First-principles data

Q: What does r2SCAN+U give for Li2NiO3 (space group C2/m) (temperature: 300)?
A: The lattice thermal conductivity in its best direction at 300 K by the Boltzmann equation in r2SCAN+U is 14.79 W/(m K), the mean lattice thermal conductivity with one isotope of each element at 300 K by the Boltzmann equation in r2SCAN+U is 12.11 W/(m K), the share of the heat-carrying phonons' scattering that is by four-phonon collisions at 300 K by the Boltzmann equation in r2SCAN+U is 14.6 %, the free path beyond which half of the heat is carried at 300 K by the Boltzmann equation in r2SCAN+U is 24.5 nm, the lattice thermal conductivity along a at 300 K by the Boltzmann equation in r2SCAN+U is 14.79 W/(m K) and the lattice thermal conductivity along b at 300 K by the Boltzmann equation in r2SCAN+U is 13.49 W/(m K).

Task: estimate the r2SCAN+rVV10 result for Zn5(NH3)2(NO3)2(OH)8 (space group C2/m, No. 12).
Answer: density 3.02 g/cm³, energy above competing phases 112 meV/atom and cohesive energy 3.69 eV/atom

Q: What does r2SCAN meta-GGA give for LaPd2Cd3 (space group P6/mmm, No. 191)?
A: The shear modulus is 26 GPa and the Young's modulus is 71 GPa.

Q: What does r2SCAN meta-GGA give for Ba3LaZr2Ti2N8 (space group Cm, No. 8)?
A: The shear modulus is 44 GPa and the Young's modulus is 116 GPa.